Computed values

We ran HSE06//r2SCAN+rVV10 on NH2/NH-terminated β-Si3N4(0001) (6.0/6.0 per nm²) after swapping 4.0 NH2 per nm² for F (1.50 nm² cell) and found that its energy of the highest occupied electronic state in the slab's upper half, with the vacuum level at zero is -6.16 eV and its lowest unoccupied eigenvalue of the upper half of the slab, aligned to the vacuum level is -0.69 eV.

We ran r2SCAN+rVV10 on a-HfO2, initial OH density 6.7 nm⁻², OH → F exchange 6.7 nm⁻² (1.20 nm² cell) (remark: a rebuilt layer, which a real surface needn't reach; one patch of a glass that a learned potential made) and found that its energy of the highest occupied electronic state in the slab's upper half, with the vacuum level at zero is -7.67 eV and its lowest unoccupied eigenvalue of the upper half of the slab, aligned to the vacuum level is -3.20 eV.

When AlN(10-10), with one OH on each top Al and one H on each top N, after replacing 6.5 OH per nm² by F (0.93 nm² cell) is calculated with r2SCAN+rVV10 (remark: the starting surface has a lower form), the energy of the highest occupied electronic state in the slab's upper half, with the vacuum level at zero is -8.53 eV and the lowest unoccupied eigenvalue of the upper half of the slab, aligned to the vacuum level is -2.80 eV.

We ran HSE06//r2SCAN+rVV10 on (0001)-oriented α-quartz SiO2 taken from a bare surface of siloxane bridges to a loading of 0.7 adsorbed HCl per nm² (1.44 nm² cell) (remark: a rebuilt layer, which a real surface needn't reach) and found that its energy of the highest occupied electronic state in the slab's upper half, with the vacuum level at zero is -9.37 eV and its lowest unoccupied eigenvalue of the upper half of the slab, aligned to the vacuum level is -1.31 eV.

When bare wurtzite ZnO(10-10) (1.34 nm² cell) is calculated with r2SCAN+rVV10, the energy of the highest occupied electronic state in the slab's upper half, with the vacuum level at zero is -5.91 eV and the lowest unoccupied eigenvalue of the upper half of the slab, aligned to the vacuum level is -4.65 eV.

When InGaZnO4 (amorphous, initially bare) after HBr adsorption to a surface coverage of 0.9 per square nanometer (1.16 nm² cell) is calculated with HSE06//r2SCAN+rVV10 (remark: one patch of a glass that a learned potential made), the energy of the highest occupied electronic state in the slab's upper half, with the vacuum level at zero is -7.81 eV and the lowest unoccupied eigenvalue of the upper half of the slab, aligned to the vacuum level is -4.89 eV.

We ran r2SCAN+rVV10 on a rearranged form of bare β-Ga2O3(010), after replacing 5.1 O per nm² by 2 Br each (1.37 nm² cell) (remark: a rebuilt layer, which a real surface needn't reach) and found that its energy of the highest occupied electronic state in the slab's upper half, with the vacuum level at zero is -7.34 eV and its lowest unoccupied eigenvalue of the upper half of the slab, aligned to the vacuum level is -4.33 eV.

We ran HSE06//r2SCAN+rVV10 on initially clean MgO(100) with 0.7 nm⁻² of O replaced, each by 2 F (1.41 nm² cell) and found that its energy of the highest occupied electronic state in the slab's upper half, with the vacuum level at zero is -6.53 eV and its lowest unoccupied eigenvalue of the upper half of the slab, aligned to the vacuum level is -1.16 eV.

We ran HSE06//r2SCAN+rVV10 on 4H-SiC(0001), with one H on each top Si atom, after adsorbing 24.4 O per nm² (0.98 nm² cell) (remark: a rebuilt layer, which a real surface needn't reach; on the hexagonally stacked one of this polytype's two terraces; r2SCAN+rVV10 missed its lab check on level shifts) and found that its energy of the highest occupied electronic state in the slab's upper half, with the vacuum level at zero is -6.17 eV and its lowest unoccupied eigenvalue of the upper half of the slab, aligned to the vacuum level is -2.62 eV.

We ran r2SCAN+rVV10 on the GaN(0001) surface with 3/4 ML OH and 1/4 ML H2O atop Ga, after substitution of F for 2.9 OH per nm² (1.05 nm² cell) (remark: the polar slab has an unscreened field; the starting surface has a lower form) and found that its energy of the highest occupied electronic state in the slab's upper half, with the vacuum level at zero is -6.98 eV and its lowest unoccupied eigenvalue of the upper half of the slab, aligned to the vacuum level is -3.48 eV.

When hydroxylated anatase TiO2(001), with 4.7 terminal OH per nm², after replacing 4.7 OH per nm² by Cl (1.28 nm² cell) is calculated with HSE06//r2SCAN+rVV10, the energy of the highest occupied electronic state in the slab's upper half, with the vacuum level at zero is -8.50 eV and the lowest unoccupied eigenvalue of the upper half of the slab, aligned to the vacuum level is -5.56 eV.

We ran r2SCAN+rVV10 on a rearranged hexagonal La2O3(0001) surface, hydroxylated with OH groups, with 5.0 F/nm² substituted one-for-one for OH (1.20 nm² cell) and found that its energy of the highest occupied electronic state in the slab's upper half, with the vacuum level at zero is -5.28 eV and its lowest unoccupied eigenvalue of the upper half of the slab, aligned to the vacuum level is -1.00 eV.

We ran HSE06//r2SCAN+rVV10 on the surface formed by adsorbing HCl on bare InP(110) at an areal density of 4.1 nm⁻² (1.47 nm² cell) (remark: r2SCAN+rVV10 missed its lab check on level shifts) and found that its energy of the highest occupied electronic state in the slab's upper half, with the vacuum level at zero is -6.90 eV and its lowest unoccupied eigenvalue of the upper half of the slab, aligned to the vacuum level is -4.94 eV.

When Si0.5Ge0.5(100), with OH on each dimer's Si and H on its Ge, on alternate sides of the row, after replacing 2.4 OH per nm² by Cl (1.23 nm² cell) is calculated with HSE06//r2SCAN+rVV10 (remark: one random arrangement of the alloy; r2SCAN+rVV10 missed its lab check on level shifts), the energy of the highest occupied electronic state in the slab's upper half, with the vacuum level at zero is -5.65 eV and the lowest unoccupied eigenvalue of the upper half of the slab, aligned to the vacuum level is -3.88 eV.

We ran HSE06//r2SCAN+rVV10 on the initially bare rutile SnO2(110) surface at HCl coverage of 4.7 nm⁻² (1.29 nm² cell) (remark: sensitive to the slab's thickness) and found that its energy of the highest occupied electronic state in the slab's upper half, with the vacuum level at zero is -7.60 eV and its lowest unoccupied eigenvalue of the upper half of the slab, aligned to the vacuum level is -5.34 eV.

We ran HSE06//r2SCAN+rVV10 on HCl-adsorbed bixbyite Y2O3(111) (1.5 HCl/nm², initially bare) (1.94 nm² cell) and found that its energy of the highest occupied electronic state in the slab's upper half, with the vacuum level at zero is -6.87 eV and its lowest unoccupied eigenvalue of the upper half of the slab, aligned to the vacuum level is -1.53 eV.

When initially bare bixbyite In2O3(111), after replacing 6.8 O per nm² by 2 Cl each (1.78 nm² cell) is calculated with r2SCAN+rVV10 (remark: a rebuilt layer, which a real surface needn't reach), the energy of the highest occupied electronic state in the slab's upper half, with the vacuum level at zero is -7.91 eV and the lowest unoccupied eigenvalue of the upper half of the slab, aligned to the vacuum level is -4.93 eV.

We ran r2SCAN+rVV10 on bromine-modified α-Al2O3(0001) (5.1 O/nm² of the bare surface replaced, each by 2 Br) (1.37 nm² cell) (remark: a rebuilt layer, which a real surface needn't reach) and found that its energy of the highest occupied electronic state in the slab's upper half, with the vacuum level at zero is -7.47 eV and its lowest unoccupied eigenvalue of the upper half of the slab, aligned to the vacuum level is -3.19 eV.